DFT results

Si2N2O (space group Cmc21), B on Si's site, in its lowest form at each charge; DD-r²SCAN (remark: the supercell may bias an open shell's anisotropy; not checked against measurements); lowest of the three principal elastic dipole components, charge +1, Fermi level pinned to the VBM (positive = lattice dilation): -14.6 eV; intermediate principal value of the elastic dipole tensor (positive = expansive) for charge state +1, Fermi level at the VBM: -8.0 eV; highest elastic dipole principal value for the defect with charge +1, Fermi level at the top of the valence band (expansion positive): -6.9 eV
2H-MoS2 (space group P63/mmc), Bi on Mo's site; hybrid DFT (HSE06); nearest-neighbour Bi–S distance, charge state 0: 2.58 angstrom; off-centre displacement of the Bi atom at charge 0: 0.08 angstrom; nearest-neighbour Bi–S distance, charge state -1: 2.59 angstrom; off-centre displacement of the Bi atom at charge -1: 0.10 angstrom; nearest-neighbour Bi–S distance, charge state -2: 2.62 angstrom; off-centre displacement of the Bi atom at charge -2: 0.03 angstrom
zinc-blende SiGe (space group F-43m), N on Si's site, an ordered alloy, charge 0, spin 1/2, about Td symmetry, nucleus: Ge with 4 Si at 2.40 to 2.43 Å, 4.1 Å from the atom with the most spin, mean of 12 alike; hybrid DFT (HSE06); Voronoi spin population of the atom: 0.012 electrons; site-projected net spin of s character (PAW sphere): 0.003 electrons; l = 1 component of the spin population in the atom's PAW sphere: 0.004 electrons
[MnCl$_2$(OH)(H$_2$O)$_2$]− in water, trigonal bipyramidal, sextet; B3LYP-D4/C-PCM with 12 explicit outer waters; mean Mn–Cl bond distance: 2.471 angstrom; mean Mn–O(hydroxo) distance: 2.055 angstrom; d$_{avg}$(Mn–OH₂): 2.282 angstrom; number of H-bonds donated by the solute to the outer waters: 5; number of hydrogen bonds accepted from outer-sphere water molecules: 9
polar orthorhombic (Pca21) ZrO$_2$ with Sr on 3.12% of the cation sites and Ta on 6.25% of the cation sites, stress-free, one quasi-random Zr29Ta2SrO64 cell; DFT (r2SCAN) (remark: not checked against measurements); lattice constant a: 5.294 angstrom; unit-cell parameter b: 5.077 angstrom; c-axis lattice constant: 5.106 angstrom
In3AlAs4 (space group P-43m), Zn on In's site, an ordered alloy; r²SCAN+rVV10; Q$_{Bader}$(Zn), q = -1: 0.59 e
single Ru adatom on β-Si3N4(10-10) with 4.5 NH2 and 4.5 NH per nm², unreacted with the surface; rev-vdW-DF2 (remark: the same calculation in r2SCAN+rVV10 missed its lab check; may include a change of the surface itself; rests on an intact structure that is metastable against reacting with the surface); adatom binding energy E$_b$, free-atom reference (positive = bound): 2.13 eV
the reactant complex of the gas-phase protolysis MoF6 + (CH3)2NNH2 → Mo(CH3N(CH3)NH)F5 + HF, singlet; ωB97X-D3(BJ); ΔS with respect to the free reactants at 298 K and 1 bar: -194.8 J/(mol K); Σq_Hirshfeld (atoms of reactant 1): -0.25 e
overlayer of CHC on Si-terminated C49-TiSi$_2$(021) (a < c < b setting), 1.36 nm² cell; RPBE//rev-vdW-DF2 (remark: not checked against measurements; the surface itself rearranges); average formation energy per adsorbed species at 5.2 per square nanometre, relative to CH$_4$ and H$_2$ in the gas phase: 3.38 eV; average formation energy per adsorbed species at 7.4 per square nanometre, relative to CH$_4$ and H$_2$ in the gas phase: 3.59 eV; average formation energy per adsorbed species at 8.1 per square nanometre, relative to CH$_4$ and H$_2$ in the gas phase: 3.67 eV; average formation energy per adsorbed species at 8.8 per square nanometre, relative to CH$_4$ and H$_2$ in the gas phase: 3.72 eV; average formation energy per adsorbed species at 11.1 per square nanometre, relative to CH$_4$ and H$_2$ in the gas phase: 3.85 eV; average formation energy per adsorbed species at 14.7 per square nanometre, relative to CH$_4$ and H$_2$ in the gas phase: 4.28 eV
CH$_2$CH* → C$_2$H$_2$* + H* on Al/Ni-terminated NiAl(110); r²SCAN+rVV10//rev-vdW-DF2 (remark: not checked against measurements); reaction energy E$_{rxn}$, non-interacting separate adsorbates: -0.47 eV
hydrogen interstitial (H_i) in amorphous In-Ga oxide with In:Ga = 1:2, charge -1, as a hydroxyl whose O is bonded to Ga at 1.96 Å, In at 2.18 Å, In at 2.60 Å, with the next O 2.08 Å from H; DFT (r2SCAN) (remark: a learned potential made the glass; this method's wavenumbers just missed their lab check); ν_O-H (harmonic): 3507 cm-1; O-H bond length: 0.979 angstrom; net atomic charge of H from Bader analysis: 0.62 e
slab model of the orthorhombic Pca21 HfO$_2$ (010) surface (free-standing, 6 cation layers), polar axis c, with 1 × (O added as a peroxide) on each face per 26 Å² cell; PBEsol on r²SCAN+rVV10 geometries (remark: not checked against measurements); surface energy γ (mean of both faces, relative to the crystal and free O2 at 0 K): 1.96 J m-2; formation energy relative to monoclinic P21/c bulk and gas-phase O$_2$ at 0 K: 596.6 meV per cation; bulk energy of the parent phase with respect to monoclinic P21/c bulk: 60.0 meV per cation; oxygen adsorption energy E$_{ads}$ per adatom in the peroxo configuration, with respect to the clean film and O$_2$ (exothermic if negative): 0.073 eV; magnitude of the vacuum-level step across the film: 0.00 eV
diamond cubic Si (space group Fd$\bar{3}$m), Cl$_\text{i}$–As$_\text{Si}$, charge 0, Cs symmetry, local vibrational mode: the only one, mainly a stretch of Si-Cl; PBEsol at r²SCAN's lattice; harmonic vibrational frequency (64-site supercell, single k-point): 526 cm-1
Ru (space group P6$_3$/mmc), free-standing (11$\bar{2}$0) nanofilm (thickness 0.68 nm), 5 atomic layers; PBEsol on rescaled r²SCAN geometries (remark: not checked against measurements); excess energy with respect to bulk at 0 K: 0.949 eV atom⁻¹; excess energy normalized by the nominal surface area at 0 K: 3.84 J m-2
NiSi$_2$ (space group Fm$\bar{3}$m), random vacancies on the Ni sublattice, 12.1 per 100 lattice sites, or 36% of the Ni sites, atoms at rest, averaged over directions; r²SCAN + Kubo-Greenwood on PBEsol geometries (remark: not checked against measurements); ρ$_0$: 78.9 micro-ohm cm; ρ$_{res}$/c (c = defect concentration): 6.5 μΩ cm per % of sites
a-InGaZnO$_4$ (cooling rate 3 K/ps), Ga atom (bonded to 4 O; 3.61 Å from the defect) at an O vacancy holding two H (charge 0; as two H on metals; the missing O was bonded to 1 In, 1 Ga and 1 Zn; nearest metals Zn at 2.1 Å, In at 2.1 Å, Zn at 2.7 Å, Ga at 3.0 Å and Ga at 3.1 Å); DFT (r2SCAN) (remark: not checked against measurements; a learned potential made the glass; with the core hole its sign may differ); initial-state gallium 1s core-electron binding energy minus its mean value in the film without defects: 0.38 eV; initial-state gallium 1s core-electron binding energy minus that of the same atom without the defect: -0.14 eV